Simulation summary

substitutional magnesium (Mg_Al) near the interface in an amorphous Al2O3-on-InGaZnO4 stack, both layers amorphous, 0.5 Å into the amorphous Al2O3 from interface 2, at a site bonded to 4 O, Fermi level at the VBM of amorphous InGaZnO4, against hcp Mg and fcc Al; HSE06 (remark: one site in one model; a hybrid's energy for a metal is a doubtful reference; not checked against measurements); formation energy of the +1 charge state 2.38 eV; formation energy of the -1 charge state 4.76 eV
TiSi2 (Cmcm), neutral Ti vacancy, rich limits set by the pure elements or spontaneous vacancies, ignoring other compounds; RPBE on r2SCAN geometries (remark: not checked against measurements); formation energy in the Ti-rich limit 2.40 eV; formation energy in the Si-rich limit 1.03 eV
SiH3SiH2SiH2(ads) on (Co,Si)-terminated CoSi(100) with PF3(ads) already present at 4.3 nm⁻², 1.17 nm² surface supercell; rev-vdW-DF2 (remark: this method missed its lab check on clean surfaces; an adsorbed state may be short-lived); formation energy relative to SiH4(g) and H2(g) -0.79 eV
O interstitial near the amorphous Al2O3/bixbyite In2O3(001) interface, 0.0 Å into the amorphous Al2O3 from interface 2, bonded to 2 Al + 1 O at charge +2, bonded to 4 In at charge -2, Fermi level at the VBM of bixbyite In2O3, against O2 molecules; r2SCAN (remark: one site in one model; the defect moves or rebonds away from this site; not checked against measurements); formation energy of the -2 charge state 4.81 eV
O interstitial in 3:1:1 (In:Ga:Zn) amorphous In-Ga-Zn oxide, site in which it sits as a peroxide ion with charge 0, one O having In neighbours at 2.23, 2.26 Å and the other In at 2.08 Å plus Ga at 2.14 Å, Fermi level at E_CBM, μ_O = ½E_tot(O2); HISS (remark: a learned potential made the glass; not checked against measurements, and a related check on crystals missed; one site in one model; includes a lasting rearrangement of the glass); energy required to form the defect in charge state -2 -1.19 eV
H_i in the interfacial region of GeO2 on Ge(001), 0.3 Å into the amorphous GeO2 from interface 2, bonded to 1 O at charge +1, bonded to 1 O at charge -1, Fermi level at the VBM of Ge, against H2 molecules; HSE06 (remark: one site in one model; not checked against measurements); formation energy of the +1 charge state -0.05 eV
Co(CH2CHCH2)(CO)2 adsorbate on the Co/Si-terminated CoSi2(110) facet; optB88-vdW//rev-vdW-DF2 (remark: the same calculation in rev-vdW-DF2 missed its lab check); energy of formation from Co(s), CH4(g), H2O(g) and H2(g) 4.62 eV
interstitial Li near the interface of amorphous SiO2 on amorphous InGaZnO4, 0.7 Å into the amorphous SiO2 from interface 2, bonded to 3 O at charge +1, Fermi level at the VBM of amorphous InGaZnO4, against bcc Li; HISS (remark: one site in one model; a hybrid's energy for a metal is a doubtful reference; not checked against measurements); formation energy of the +1 charge state -5.56 eV
atomic O on acac-precovered Mo(321) (1.8 acac/nm²), 1.67 nm² cell, acac: acetylacetonate; r2SCAN+rVV10//rev-vdW-DF2 (remark: the same calculation in rev-vdW-DF2 missed its lab check on clean surfaces; the layer has a lower arrangement that the search missed); formation energy relative to H2O(g) and H2(g) -2.02 eV
CH3CNCH2 adsorbed on Al/Cu-terminated θ-CuAl2(101); rev-vdW-DF2 (remark: this method missed its lab check); ΔE_f (vs. CH4(g), NH3(g), H2(g)) 3.19 eV
CHC adsorbed on Al/Ru-terminated RuAl(110); rev-vdW-DF2 (remark: this method missed its lab check); formation energy relative to CH4(g) and H2(g) 2.27 eV
Cu(CH3N(CH3)CH2C(CH3)O)(dmap) adsorbed on Al/Cu-terminated η2-CuAl(001) (axes b < c < a), dmap: 1-dimethylamino-2-propoxide; r2SCAN+rVV10//rev-vdW-DF2 (remark: the same calculation in rev-vdW-DF2 missed its lab check); formation energy w.r.t. Cu(s) + CH4(g) + H2O(g) + NH3(g) + H2(g) 7.32 eV
amorphous Ga2O3 after uptake of one water molecule (molecular, or dissociative to give two OH), at a site beside a void where it rests at charge 0 as two hydroxyls, with O bonded to Ga at 1.82 Å, Ga at 2.08 Å, and O bonded to Ga at 1.88 Å, Ga at 1.98 Å, Fermi level at the conduction band minimum, against water vapour; HISS (remark: a learned potential made the glass; not checked against measurements, and a related check on crystals missed; without dispersion; one site in one model); energy required to form the defect in charge state 0 -1.56 eV
O-vacancy defect in a-In-Al-Zn-O of metal composition In:Al:Zn = 3:1:2 (atomic), O coordination 2 In + 2 Zn, mean of 3 sites, Fermi level at E_C, versus ½O2; HSE06 (remark: a learned potential made the glass; not checked against measurements); energy required to form the defect in charge state +2 3.36 eV
CH3CHOH on Ir(111) with 7.8 preadsorbed CO per nm², 1.03 nm² surface supercell; optB88-vdW//rev-vdW-DF2 (remark: the same calculation in rev-vdW-DF2 missed its lab check on clean surfaces; the layer rearranges into a higher form than its reference, and a lower one may exist); ΔE_f (vs. CH4(g), H2O(g), H2(g)) 1.62 eV; change in adsorption energy relative to the clean surface (positive = weaker binding) 0.50 eV
CHOH adsorbed on Al-terminated NiAl(100); RPBE//rev-vdW-DF2 (remark: the same calculation in rev-vdW-DF2 missed its lab check); ΔE_f (vs. CH4(g), H2O(g), H2(g)) 1.50 eV
SiH2 adsorbed on Ru/Si-terminated CsCl-type RuSi(110) precovered with 15.4 F per nm², 0.97 nm² cell; RPBE//rev-vdW-DF2 (remark: the same calculation in rev-vdW-DF2 missed its lab check on clean surfaces; the surface itself rearranges; the layer rearranges into a lower form than its reference; the search may have missed a lower arrangement of the layer; may include a further rebuilding of the surface; the layer is metastable); formation energy relative to SiH4(g) and H2(g) 0.87 eV; change in adsorption energy relative to the clean surface (positive = weaker binding) 1.27 eV
Ta(NH3)Cp(CO)3 adsorbed on N-terminated ε-TaN(10-11); rev-vdW-DF2 (remark: this method missed its lab check; some starts fell apart, so it may be short-lived); formation energy w.r.t. Ta(s) + CH4(g) + H2O(g) + NH3(g) + H2(g) 5.81 eV
adsorbed C atom on the mixed Al–Co termination of CoAl(110) in the presence of preadsorbed O (6.6 atoms nm⁻²), 0.91 nm² surface supercell; RPBE//rev-vdW-DF2 (remark: the same calculation in rev-vdW-DF2 missed its lab check on clean surfaces); formation energy relative to CH4(g) and H2(g) 1.78 eV; change in adsorption energy relative to the clean surface (positive = weaker binding) -0.17 eV
substitutional nitrogen (N_O) near the interface in an amorphous Al2O3-on-InGaZn4O7 stack, both layers amorphous, 1.0 Å into the amorphous InGaZn4O7 from interface 1, at a site bonded to 1 Al + 2 Ga + 1 Zn, Fermi level at the VBM of amorphous InGaZn4O7, against N2 molecules and O2 molecules; r2SCAN (remark: one site in one model; not checked against measurements); formation energy of the 0 charge state 4.24 eV; formation energy of the -1 charge state 4.79 eV
oxygen interstitial defect in a-In-Ga-O, In/Ga = 1/1, site whose q = 0 optimized structure is a peroxide, cation distances 2.00 Å (Ga) and 2.16 Å (In) for one O, 2.22, 2.34 and 2.53 Å (all In) for the other, n-type limit with E_F at the CBM, ½O2 reservoir; HSE06 (relaxed in HSE06) (remark: a learned potential made the glass; not checked against measurements, and a related check on crystals missed; one site in one model; includes a lasting rearrangement of the glass); energy required to form the defect in charge state -1 0.41 eV; energy required to form the defect in charge state -2 -1.41 eV
N on O's site near the interface of amorphous Al2O3 on amorphous InGa3Zn2O8, 5.2 Å into the amorphous Al2O3 from interface 1, at a site bonded to 4 Al, Fermi level at the VBM of amorphous InGa3Zn2O8, against N2 molecules and O2 molecules; r2SCAN (remark: one site in one model; not checked against measurements); formation energy of the 0 charge state 5.21 eV; formation energy of the -1 charge state 6.67 eV
cubic AlOs (Pm-3m, #221), neutral aluminum vacancy, chemical potentials bounded by the elemental phases or spontaneous vacancy formation, competing compounds not considered; optB86b-vdW on r2SCAN geometries (remark: not checked against measurements; the vacancy reconstructs); formation energy in the Os-rich limit 2.25 eV; formation energy in the Al-rich limit 2.98 eV
H_i near the SiO2/Si-strained Si0.75Ge0.25(110) interface, 4.3 Å into the amorphous SiO2 from interface 1, bonded to 1 Si at charge +1, bonded to 1 Si at charge -1, Fermi level at the VBM of Si0.75Ge0.25, against H2 molecules; HISS (remark: one site in one model; its rebonding leaves an atom further out short of a bond; not checked against measurements); formation energy of the +1 charge state 0.68 eV; formation energy of the -1 charge state 1.88 eV
CH3O on Ru(10-15) with 5.9 preadsorbed C2H5 per nm², 1.35 nm² surface supercell; optB88-vdW//rev-vdW-DF2 (remark: the same calculation in rev-vdW-DF2 missed its lab check on clean surfaces; the layer rearranges into a higher form than its reference, and a lower one may exist; the layer has a lower arrangement that the search missed; the search may have missed a lower arrangement of the layer); ΔE_f (vs. CH4(g), H2O(g), H2(g)) 0.77 eV; change in adsorption energy relative to the clean surface (positive = weaker binding) 0.88 eV
vacancy on an O site near the interface of nitrided SiO2 with Si(001), depth 2.7 Å in a-SiO2 from interface 1, site with 2 Si bonds, Fermi level at the Si valence-band maximum, referenced to O2 molecules; r2SCAN (remark: one site in one model; not checked against measurements); formation energy of the +2 charge state 8.60 eV; formation energy of the +1 charge state 7.23 eV; formation energy of the 0 charge state 5.41 eV
Ga at the Al site near the GaN(0001) interface with Al2O3 on top, 2.8 Å into the amorphous Al2O3 from interface 1, the Ga face, (0001), of GaN against Al2O3, at a site bonded to 6 O, Fermi level at the VBM of GaN, against α-Ga and fcc Al; r2SCAN (remark: one site in one model; not checked against measurements); formation energy of the 0 charge state 3.16 eV
Ga vacancy near the pseudomorphic Al0.25Ga0.75N/GaN(0001) interface, 4.2 Å into the GaN from interface 2, the N face, (000-1), of GaN against Al0.25Ga0.75N, at a site bonded to 4 N, Fermi level at the VBM of GaN, against α-Ga; HISS (remark: one site in one model; a hybrid's energy for a metal is a doubtful reference; not checked against measurements); formation energy of the 0 charge state 8.02 eV; formation energy of the -1 charge state 9.78 eV; formation energy of the -2 charge state 12.05 eV; formation energy of the -3 charge state 14.75 eV
NH2 on Rh(111) with 3.0 preadsorbed PF3 per nm², 1.01 nm² surface supercell; optB88-vdW//rev-vdW-DF2 (remark: the same calculation in rev-vdW-DF2 missed its lab check on clean surfaces); formation energy relative to NH3(g) and H2(g) -0.56 eV; change in adsorption energy relative to the clean surface (positive = weaker binding) -0.08 eV
atomic H adsorbed on Si-terminated tetragonal WSi2(112) precovered with 6.4 CH per nm², 1.24 nm² cell; optB88-vdW//rev-vdW-DF2 (remark: the same calculation in rev-vdW-DF2 missed its lab check on clean surfaces; the surface itself rearranges); formation energy referenced to gas-phase H2 -0.44 eV; change in adsorption energy relative to the clean surface (positive = weaker binding) 0.14 eV
interstitial H near the interface of amorphous Al2O3 on monolayer MoS2, 2.4 Å into the amorphous Al2O3 from interface 1, bonded to 1 O at charge +1, bonded to 1 H at charge -1, Fermi level at the VBM of monolayer MoS2, against H2 molecules; r2SCAN+rVV10 (remark: one site in one model; the defect moves or rebonds away from this site; not checked against measurements); formation energy of the -1 charge state 2.91 eV
CH2CHCHN(CH2)CH2* on NiSi2(111) (Si-terminated) with 7.8 O per nm² pre-adsorbed, 1.15 nm² surface supercell; rev-vdW-DF2 (remark: this method missed its lab check on clean surfaces; the surface itself rearranges; the layer rearranges into a lower form than its reference; an adsorbed state may be short-lived; the search may have missed a lower arrangement of the layer; may include a further rebuilding of the surface); ΔE_f (vs. CH4(g), NH3(g), H2(g)) 5.08 eV; change in adsorption energy relative to the clean surface (positive = weaker binding) 0.15 eV